Simulation summary

Formula  Symmetry  Functional  Maximum long-time d-shell magnetic moment in the paramagnetic phase [Bohr magnetons]  Maximum equal-time d-shell moment [Bohr magnetons]  Mass enhancement m*/m
TiAuAg2  I4/mmm  PBEsol+DMFT  0.697  1.793  1.587